Computed values

Calculations on the P–P complex (P_Si–P_C) in 4H-silicon carbide (polytype 4H, total charge Q = 0, local symmetry Cs) with HSE06 at r2SCAN's lattice yield an interatomic distance d_P–C from the defect P, averaged over 3 adjacent C atoms of 1.813 Å.